DFT results

Task: estimate the r²SCAN result for InGa₂AuAs₄ (Pmm2, orthorhombic).
Answer: density of electronic states g(E) within roughly 0.2 eV on either side of the Fermi level 0.294 states/eV per atom

Q: What does HSE06 give for Ta₃Pd (Pm3̄n, cubic)?
A: The volume is 17.2 Å^3/atom.

Q: What does PBEsol give for SrIrNiZn (R3m)?
A: The electrical resistivity at 300 K is 22.3 μΩ-cm.

Task: estimate the HSE06 result for K2AgF5 (P4/mmm) (remark: doubtful: it relaxed to a cell whose proportions differ from the given one's by over 8%).
Answer: volume 19.2 Å^3/atom

Q: What does LDA give for WMo2S5Te (P3m1) (+0.5% biaxial strain in the (0001) plane)?
A: The E(ε) − E(0) is 0.742 meV/atom and the average of the two in-plane principal stresses (tension taken as positive) is 1.321 GPa.

Q: What does HSE06 give for SrAg2SiTe4 (I222)?
A: The theoretical E_g is 0.31 eV.

Task: estimate the PBEsol result for Ba₂Au₂Ag₂Sn₃Ge (C2, monoclinic).
Answer: density of electronic states g(E) within roughly 0.4 eV on either side of the Fermi level 0.371 states/eV per atom, Hill shear modulus 27.82 GPa, VRH-averaged elastic modulus E 72.86 GPa, highest zone-center phonon frequency of the computed cell 198.3 cm⁻¹, Poisson's ratio (Voigt–Reuss–Hill average) 0.309 and longitudinal sound velocity v_l (polycrystalline) 3.394 km/s

Task: estimate the EAM (force field) result for AuAg₄ (I4/m, tetragonal) (remark: without LO-TO splitting).
Answer: highest-frequency Γ mode without LO–TO splitting 162 cm⁻¹

Task: estimate the r²SCAN result for Cd6TiO8 (Fm-3m).
Answer: volume 13.4 Å^3/atom

Q: What does WC give for C15 TiCr₂ (+2.25% [001]/[110] shear strain)?
A: The density of electronic states g(E) within roughly 0.2 eV on either side of the Fermi level is 0.553 states/eV per atom.

Q: What does PBEsol give for ZrTiW₄Mo₆ (C2/m, monoclinic) (constrained to the ZrTiV₄Mo₆ lattice)?
A: The density of electronic states g(E) within roughly 0.4 eV on either side of the Fermi level is 0.580 states/eV per atom.

Q: What does PBEsol give for IrSbSe (Pmn2₁, orthorhombic)?
A: The θ_D^el is 321.5 K.